Within r²SCAN+rVV10, C12H7CeN2O7 [Cc] is found to have a site moments (Ce) of 0.92 μB. Within r²SCAN+U, Cs₃CrF₆ [C2/m] is found to have a site moments (Cr) of 2.42 μB.